Crystal	Case	Functional	Remark	Thermodynamic charge-state transition energy (+2/+1) from the valence band top of SnO [eV]	(+2/+1) charge transition level below the CBM of SnO [eV]	+2/+1 trap level above the valence band edge of amorphous Al2O3 [eV]	Separation between the amorphous Al2O3 conduction-band edge and the +2/+1 trap level, EC − Et [eV]
an O vacancy near the interface of amorphous Al2O3 on SnO(001)	4.9 Å into the amorphous Al2O3 from interface 2, at a site bonded to 3 Al	HSE06+D3(BJ)	one site in one model; one charge is only metastable; a lower structure may be missing; this method missed its lab check	0.81	-0.56	4.17	1.27